First-principles data

[r²SCAN] tetragonal AuCuAl2Se4 (space group I-4) (remark: without LO-TO splitting): highest optical phonon frequency at Γ = 367 cm-1